Simulation summary

| compound | space group | functional | net magnetic moment [μB per atom] | expt. |
|---|---|---|---|---|
| Sc5TiAl4 | P4/mmm | DFT (r2SCAN) | 0.00 | - |
| Sc9Sn3C2 | P-3m1 | DFT (r2SCAN) | 0.24 | - |
| CeSeS | Immm | DFT (r2SCAN) | 0.25 | - |
| LiCo5Al6 | Cmmm | DFT (r2SCAN) | 0.06 | - |
| K2MnHf2Te6 | C2/m | r2SCAN+rVV10 | 0.00 | - |
| La3Co4Sn4 | C2/m | DFT (r2SCAN) | 0.00 | - |
| Pa2PuS3 | C2/m | DFT (r2SCAN) | 0.00 | - |
| Ag3Co2Br8 | C2/m | r2SCAN+U+rVV10 | 0.40 | - |
| CrNb2S6 | C2/m | r2SCAN+rVV10 | 0.28 | - |
| LiTlNpBr5 | C2/c | r2SCAN+U | 0.50 | - |
| TlMn2Cl5 | Cmcm | r2SCAN+U+rVV10 | 0.00 | - |
| CsCdVBr6 | C2 | r2SCAN+U+rVV10 | 0.00 | - |
| BaSr3Ga2 | Pmc21 | DFT (r2SCAN) | 0.00 | - |
| Y7Ag3 | P63mc | DFT (r2SCAN) | 0.22 | - |
| CsCu(SO4)2 | C2/m | DFT (r2SCAN) | 0.00 | - |
| CaNpO4 | C2/m | r2SCAN+U | 0.17 | - |
| C4H14F6N2O6P2U2 | P21/c | r2SCAN+rVV10 | 0.06 | - |
| Na9GdGe4S12 | C2 | DFT (r2SCAN) | 0.27 | - |
| W2Fe5SiB2 | P4/mbm | DFT (r2SCAN) | 0.00 | - |
| YCo | Pm-3m | DFT (r2SCAN) | 0.00 | YCo (amorphous): saturation moment per atom 0.3 μB (film, 4.2 K) |
| NpH2F4 | P2/m | r2SCAN+rVV10 | 0.43 | - |
| MnWO3F2 | Cmcm | r2SCAN+U | 0.00 | - |
| La5Si3 | I4/mcm | DFT (r2SCAN) | 0.00 | - |
| SrScSb | I4/mmm | r2SCAN+rVV10 | 0.26 | - |